Crystal & Symmetry & Functional & Lattice constant a [Å] \\
\hline
ZrCo$_2$Zn & Fm$\bar{3}$m & r²SCAN & 5.983 \\